Simulation summary

We ran r²SCAN+U+rVV10 on monoclinic NiFe₂Cl₆ [C2] and found that its density ρ is 3.35 g/cm^3 and its energy relative to competing phases is 2 meV per atom.

We ran r²SCAN+U on Mo3O5 [P-3] and found that its density ρ is 6.53 g/cm^3 and its energy relative to competing phases is 49 meV per atom.

When KCrN2 [R32] is calculated with r2SCAN, the density ρ is 3.22 g/cm^3, the energy relative to competing phases is 9 meV per atom and the density of states at the Fermi energy is 0.34 per eV per atom.

We ran r²SCAN+U on Li2NiO2 [P-3m1] and found that its density ρ is 4.18 g/cm^3 and its energy relative to competing phases is 0 meV per atom.

When monoclinic Ba₃Mo₂As₄ [Cm] is calculated with r2SCAN, the density ρ is 5.67 g/cm^3, the energy relative to competing phases is 47 meV per atom, the atomisation energy per atom is 4.14 eV/atom and the density of states at the Fermi energy is 0.07 per eV per atom.

We ran r2SCAN on LaCoHf2N4 [P2/c] (no spin) and found that its density ρ is 10.06 g/cm^3, its atomisation energy per atom is 6.22 eV/atom and its density of states at the Fermi energy is 0.212 per eV per atom.

We ran r²SCAN+rVV10 on HgNbSe3 [P1] and found that its density ρ is 6.90 g/cm^3, its energy relative to competing phases is 39 meV per atom and its atomisation energy per atom is 3.79 eV/atom.

We ran r²SCAN+rVV10 on orthorhombic Ag₂TaSbO₆ [Imma] and found that its density ρ is 7.41 g/cm^3, its energy relative to competing phases is 37 meV per atom and its atomisation energy per atom is 5.15 eV/atom.

We ran r²SCAN+rVV10 on monoclinic Al(NO₃)₂F [C2/c] and found that its density ρ is 2.53 g/cm^3, its energy relative to competing phases is -3 meV per atom and its atomisation energy per atom is 4.37 eV/atom.

We ran r²SCAN+rVV10 on orthorhombic IrZn₂Sb [Cmc2₁] and found that its density ρ is 10.74 g/cm^3, its atomisation energy per atom is 3.70 eV/atom and its density of states at the Fermi energy is 0.327 per eV per atom.

When orthorhombic Co₅SiP₂ [Amm2] is calculated with r²SCAN+rVV10, the density ρ is 6.80 g/cm^3, the energy relative to competing phases is 184 meV per atom, the atomisation energy per atom is 4.90 eV/atom and the density of states at the Fermi energy is 0.17 per eV per atom.

When orthorhombic Cs₄(CN)Br₃ [Aem2] is calculated with r2SCAN, the density ρ is 4.13 g/cm^3, the energy relative to competing phases is 35 meV per atom and the atomisation energy per atom is 3.60 eV/atom.

When monoclinic Ti₂GeO₅ [P2₁/c] is calculated with r²SCAN+U, the density ρ is 3.99 g/cm^3 and the energy relative to competing phases is 47 meV per atom.

We ran r2SCAN on orthorhombic SiF₄ [Pbcn] and found that its density ρ is 2.43 g/cm^3, its energy relative to competing phases is -3338 meV per atom and its atomisation energy per atom is 5.01 eV/atom. Experiment gives SiF4 (cubic, I-43m) a density of 2.12 g/cm³.

When monoclinic ordered In₀.₈Al₀.₂N [P2₁] is calculated with r2SCAN, the density ρ is 6.43 g/cm^3, the energy relative to competing phases is 14 meV per atom and the atomisation energy per atom is 4.11 eV/atom.

We ran r2SCAN on hexagonal In₂B [P6/mmm] and found that its density ρ is 6.90 g/cm^3, its energy relative to competing phases is 236 meV per atom, its atomisation energy per atom is 3.43 eV/atom and its density of states at the Fermi energy is 0.39 per eV per atom.